DFT results

- W(110) (clean surface), ordered monolayer of the carboxylic acid C8H8O2 (R-COOH → RCOO* + ½ H2, R = benzyl), 3.54 molecules/nm², 1 per cell: BEEF-vdW on rev-vdW-DF2 geometries (remark: this kind of calculation missed its lab check; such changes were mostly too negative) work function change upon coating -1.66 eV
- bare (100)-oriented TiN surface, ordered monolayer of the carboxylic acid C8H8O2 (R-COOH → RCOO* + ½ H2, R = benzyl), 4.48 molecules/nm², 2 per cell: r2SCAN+rVV10 on rev-vdW-DF2 geometries (remark: this kind of calculation missed its lab check; such changes were mostly too negative) work function change upon coating 0.40 eV
- bare RuO2(110), ordered monolayer of the alcohol C8H18O (R-OH → RO* + H*, R = octyl, H* on a surface anion), 2.55 molecules per nm², 1 per cell: optB88-vdW on rev-vdW-DF2 geometries (remark: this kind of calculation missed its lab check; r2SCAN+rVV10's magnetism here may be an artefact; such changes were mostly too negative; noisy by about 0.05 eV; without spin, though the layer may be magnetic) work function change upon coating -0.91 eV
- bare tetragonal SrTiO3(001), TiO2-ended, ordered monolayer of the phosphonic acid C4H11O3P (R-PO(OH)2 → RPO3H* + H*, R = butyl, H* on a surface anion), 4.95 molecules/nm², 3 per cell: BEEF-vdW on rev-vdW-DF2 geometries (remark: this kind of calculation missed its lab check; such changes were mostly too negative; a proton has passed between the heads, so the equation gives their average form) work function shift relative to the uncoated surface, from the vacuum potential step in the absence of band bending -0.74 eV
- Ni(111) (clean surface), ordered monolayer of the alkyne C20H38 (R-C≡CH → RCC* + ½ H2, R = octadecyl), 3.85 molecules/nm², 1 per cell: rev-vdW-DF2 (remark: this kind of calculation missed its lab check; such changes were mostly too negative) work function change upon coating -1.41 eV
- Cu(110) (clean surface), ordered monolayer of the thiol C12H26S (R-SH → RS* + ½ H2, R = dodecyl), 5.58 molecules/nm², 1 per cell: rev-vdW-DF2 (remark: this kind of calculation missed its lab check; without the metal adatoms that real thiolates bind; such changes were mostly too negative; a thicker slab binds a little more weakly) work function change upon coating -0.73 eV
- unpassivated (110) face of rutile-structured GeO2, ordered monolayer of the sulfonic acid C6H6O3S (R-SO3H → RSO3* + H*, R = phenyl, H* on a surface anion), 2.8 molecules/nm², 1 per cell: r2SCAN+rVV10 on rev-vdW-DF2 geometries (remark: this kind of calculation missed its lab check; sensitive to the slab's thickness; such changes were mostly too negative) work function shift relative to the uncoated surface, from the vacuum potential step in the absence of band bending -2.47 eV
- unpassivated (110) face of rutile-structured TiO2, ordered monolayer of the carboxylic acid C7H5F9O2 (R-COOH → RCOO* + H*, R = 1H,1H,2H,2H-perfluorohexyl, H* on a surface anion), 3.49 molecules/nm², 2 per cell: r2SCAN+rVV10 on rev-vdW-DF2 geometries (remark: this kind of calculation missed its lab check; sensitive to the slab's thickness; such changes were mostly too negative; protons moved, so the layer isn't quite the equation's product) work function shift relative to the uncoated surface, from the vacuum potential step in the absence of band bending 0.16 eV
- bare (110)-oriented NiAl surface, ordered monolayer of the amine C4H11N (R-NH2 → RNH2*, R = butyl), 3.46 molecules/nm², 2 per cell: r2SCAN+rVV10 on rev-vdW-DF2 geometries (remark: this kind of calculation missed its lab check; such changes were mostly too negative) work function change upon coating -2.60 eV
- Re(0001) (clean surface), ordered monolayer of the thiol C8H18S (R-SH → RS* + ½ H2, R = octyl), 4.36 molecules/nm², 2 per cell: BEEF-vdW on rev-vdW-DF2 geometries (remark: this kind of calculation missed its lab check; such changes were mostly too negative) work function change upon coating -1.77 eV
- bare θ-TaN(0001), ending in Ta, ordered monolayer of the amine C6H7N (R-NH2 → RNH2*, R = phenyl), 3.36 molecules per nm², 1 per cell: BEEF-vdW on rev-vdW-DF2 geometries (remark: this kind of calculation missed its lab check; such changes were mostly too negative; a ring has leant over, and binds through its carbons) work function change upon coating -2.46 eV
- Ir(111) (clean surface), ordered monolayer of the thiol C11H24S (R-SH → RS* + ½ H2, R = undecyl), 4.49 molecules/nm², 2 per cell: optB88-vdW on rev-vdW-DF2 geometries (remark: this kind of calculation missed its lab check; such changes were mostly too negative; noisy by about 0.05 eV) work function change upon coating -2.04 eV
- unpassivated (110) face of rutile-structured SnO2, ordered monolayer of the phosphonic acid C6H7O3P (R-PO(OH)2 → RPO3H* + H*, R = phenyl, H* on a surface anion), 4.66 molecules/nm², 2 per cell: r2SCAN+rVV10 on rev-vdW-DF2 geometries (remark: this kind of calculation missed its lab check; sensitive to the slab's thickness; such changes were mostly too negative; not every molecule is bonded to the surface; protons moved, so the layer isn't quite the equation's product) work function shift relative to the uncoated surface, from the vacuum potential step in the absence of band bending -2.47 eV
- bare (10-10)-oriented AlN surface, ordered monolayer of the thiol C4H10S (R-SH → RS* + H*, R = butyl, H* on a surface anion), 2.59 molecules/nm², 2 per cell: r2SCAN+rVV10 on rev-vdW-DF2 geometries (remark: this kind of calculation missed its lab check; such changes were mostly too negative) work function shift relative to the uncoated surface, from the vacuum potential step in the absence of band bending -0.81 eV
- bare (100)-oriented MgO surface, ordered monolayer of the thiol C6H6S (R-SH → RS* + H*, R = phenyl, H* on a surface anion), 3.79 molecules/nm², 2 per cell: r2SCAN+rVV10 on rev-vdW-DF2 geometries (remark: this kind of calculation missed its lab check; such changes were mostly too negative; protons moved, so the layer isn't quite the equation's product) work function shift relative to the uncoated surface, from the vacuum potential step in the absence of band bending 0.78 eV
- bare (110)-oriented RuAl surface, ordered monolayer of the carboxylic acid C12H24O2 (R-COOH → RCOO* + ½ H2, R = undecyl), 5.32 molecules/nm², 2 per cell: BEEF-vdW on rev-vdW-DF2 geometries (remark: this kind of calculation missed its lab check; r2SCAN+rVV10's magnetism here may be an artefact; such changes were mostly too negative) work function change upon coating -1.40 eV